At the LDA level, Ag4Cd2PbSnTe8 (Amm2) (remark: doubtful: it includes the strain energy of another functional's geometry) shows an E_mix (ref. Ag2CdSnTe4 and Ag2CdPbTe4, both I-42m) of 1.477 meV per atom.